Relaxed structures from a DFT study of one impact of a neutral 50 eV Ar atom on initially bare Si(100), with buckled dimers (p(2×2)), after adding 10.2 Cl per nm²; incident along the normal, aimed at a point 0.1 Å from the highest atom, on a line that passes 0.10 Å from Cl 1.0 Å above the top and 1.68 Å from Si at the top

They can include metastable forms, forms that only their symmetry keeps from distorting, and reference structures, such as a clean host or a free molecule. Many lattices were held, and may come from another functional. Learned potentials proposed many of the starting structures, and made any amorphous part.

A slab after an impact (22 Cl, 32 H and 143 Si atoms), relaxed in r2SCAN with the first 64 atoms held:
197
Lattice="10.8715 10.8715 0 -10.8715 10.8715 0 0 0 29.7" pbc="T T F"
H -1.903 3.509 2
H 3.515 3.532 2.007
H -0.791 4.621 2
H 4.622 4.638 2.007
H -4.622 6.233 2.007
H 0.791 6.251 2
H -3.515 7.339 2.007
H 1.903 7.362 2
H -7.338 8.945 2
H 3.533 8.945 2
H -1.92 8.968 2.007
H 8.951 8.968 2.007
H -6.227 10.056 2
H -0.814 10.074 2.007
H 4.644 10.056 2
H 10.057 10.074 2.007
H -10.057 11.669 2.007
H -4.644 11.687 2
H 0.814 11.669 2.007
H 6.227 11.687 2
H -8.951 12.775 2.007
H -3.533 12.798 2
H 1.92 12.775 2.007
H 7.338 12.798 2
H -1.903 14.381 2
H 3.515 14.404 2.007
H -0.791 15.492 2
H 4.621 15.51 2.007
H -4.622 17.105 2.007
H 0.791 17.123 2
H -3.515 18.211 2.007
H 1.903 18.234 2
Si 0 0 2.928
Si -2.718 2.718 2.928
Si 2.718 2.718 2.928
Si -5.436 5.436 2.928
Si 0 5.436 2.928
Si 5.436 5.436 2.928
Si -8.154 8.154 2.928
Si -2.718 8.154 2.928
Si 2.718 8.154 2.928
Si 8.154 8.154 2.928
Si -5.436 10.872 2.928
Si 0 10.872 2.928
Si 5.436 10.872 2.928
Si -2.718 13.589 2.928
Si 2.718 13.589 2.928
Si 0 16.307 2.928
Si -1.359 1.359 4.287
Si -4.077 4.077 4.287
Si 1.359 4.077 4.287
Si -6.795 6.795 4.287
Si -1.359 6.795 4.287
Si 4.077 6.795 4.287
Si -9.513 9.513 4.287
Si -4.077 9.513 4.287
Si 1.359 9.513 4.287
Si 6.795 9.513 4.287
Si -6.795 12.231 4.287
Si -1.359 12.231 4.287
Si 4.077 12.231 4.287
Si -4.077 14.948 4.287
Si 1.359 14.948 4.287
Si -1.359 17.666 4.287
Si 0.026 2.696 5.631
Si -2.692 5.422 5.636
Si 0.004 8.153 5.618
Si 5.432 8.157 5.648
Si -8.118 10.836 5.62
Si -2.71 10.85 5.635
Si 2.708 10.908 5.62
Si -5.397 13.528 5.595
Si -0.005 13.627 5.627
Si 5.424 13.594 5.646
Si 2.698 16.335 5.65
Si -0.044 19.047 5.647
Si 2.729 5.424 5.651
Si -5.388 8.129 5.66
Si 8.132 10.875 5.655
Si -2.772 16.332 5.677
Si 4.139 9.618 6.943
Si -6.841 14.767 6.904
Si -1.307 4.079 6.974
Si -3.983 6.789 7.037
Si 1.385 6.856 6.98
Si -6.729 9.52 6.994
Si -1.317 9.531 6.985
Si 9.397 9.455 7.04
Si -9.558 12.1 6.951
Si -4.055 12.2 7.001
Si 6.77 12.234 7.018
Si 1.389 12.308 6.972
Si -1.34 15.007 6.988
Si 4.099 15.002 6.99
Si 1.323 17.716 6.998
Si 6.629 6.724 7.091
Si 2.664 8.416 8.22
Si -2.691 2.725 8.288
Si 0.095 5.42 8.323
Si -8.151 8.215 8.301
Si -0.03 11.008 8.284
Si -8.132 13.352 8.286
Si -2.656 13.579 8.278
Si -0.054 21.671 8.343
Si -5.382 5.449 8.368
Si -2.538 8.112 8.4
Si 7.957 8.128 8.425
Si -5.34 10.812 8.42
Si 5.387 10.939 8.448
Si 2.718 13.691 8.352
Si -5.562 15.998 8.371
Si -0.065 16.42 8.397
Si 1.49 3.979 9.555
Si -6.772 6.885 9.616
Si 1.394 9.841 9.646
Si 9.442 12.179 9.641
Si -4.032 14.81 9.635
Si -3.948 4.095 9.7
Si -9.503 9.525 9.717
Si -3.884 9.462 9.747
Si -1.304 12.332 9.684
Si 1.364 15.076 9.685
Si -1.08 6.815 9.803
Si 6.553 9.427 9.848
Si -6.755 12.108 9.808
Si 4.094 12.437 9.789
Si -1.501 17.737 9.802
Si 3.552 5.099 10.044
Si 3.102 7.305 10.163
Si 0.887 7.88 10.817
Si 0.007 2.681 10.915
Si -5.356 8.14 11.014
Si -2.415 10.792 11.044
Si 8.079 10.794 11.03
Si -0.091 13.826 11.035
Si 2.766 16.429 11.01
Si -2.575 5.469 11.072
Si -5.256 13.427 11.078
Si -2.999 16.372 11.058
Si -0.065 19.155 11.072
Si -8.154 10.777 11.227
Si 2.606 11.29 11.174
Si 5.557 13.696 11.173
Si 4.943 8.243 11.309
Si -6.363 15.261 12.059
Si -4.462 6.309 12.172
Si 5.972 6.285 12.304
Si 4.632 15.593 12.271
Si 1.25 17.709 12.348
Si 1.413 1.541 12.423
Si -1.273 4.029 12.37
Si 9.783 9.944 12.411
Si -3.88 12.022 12.437
Si -1.6 15.058 12.389
Si -6.752 9.265 12.512
Si 6.769 12.109 12.455
Si 2.33 3.737 12.577
Si 3.555 9.708 12.596
Si 1.319 12.831 12.624
Si -0.82 9.995 12.692
Si 1.256 8.784 12.924
Si 8.515 13.198 13.635
Si 0.017 16.179 13.617
Si 0.559 4.853 13.66
Cl -1.955 8.552 13.655
Si -5.38 10.741 13.741
Si -2.376 13.297 13.734
Cl 8.726 8.755 13.766
Si 2.94 18.446 13.77
Si 5.123 10.969 13.861
Si -0.457 11.912 13.932
Si 1.762 14.699 14.131
Si -0.255 1.287 14.18
Cl -4.14 6.528 14.214
Si 3.666 16.16 14.338
Cl -4.33 17.256 14.286
Si 1.174 7 14.458
Cl -6.648 12.193 14.469
Cl 4.168 12.514 14.839
Cl 3.191 6.73 14.872
Cl 7.609 13.981 15.324
Si 0.498 3.265 15.442
Cl 5.963 9.847 15.35
Cl -4.504 9.932 15.404
Cl -0.626 16.986 15.402
Cl -8.483 8.611 15.467
Cl -3.132 13.869 15.562
Cl 10.662 10.806 15.744
Cl -0.179 11.096 15.812
Cl 1.385 13.966 16.034
Cl 2.433 3.161 16.169
Cl 0.228 7.366 16.234
Si 4.21 16.254 16.68
Cl -0.544 3.855 17.114
Cl -5.345 6.858 17.188
Cl 4.905 14.525 17.504
Cl 2.474 16.743 17.636
